Computed values

CeCrN2 in P21/c by DFT (r2SCAN) => E_f -1.27 eV/atom
Ga₂SnTe in I-42d by hybrid DFT (HSE06) => theoretical direct band gap 0.60 eV